Computed values

When the point defect Ta_{Al} in w-AlN (charge 0, spin 1, about C3v symmetry, nucleus: N with 3 Al at 1.86 to 1.89 Å and 1 Ta at 2.04 Å, 2.04 Å from the atom with the most spin, mean of 3 alike) is calculated with HSE, the isotropic part of the nitrogen-14 hyperfine tensor is -1.35 MHz, the axial part b of the ¹⁴N hyperfine interaction (A∥ = a_iso + 2b) is 1.31 MHz, the ¹⁴N nuclear quadrupole coupling constant is 0.53 MHz, the η_Q is 0.71, the net unpaired spin inside the atomic Voronoi polyhedron is 0.084 electrons and the s contribution to the site's PAW-sphere spin magnetisation is -0.001 electrons.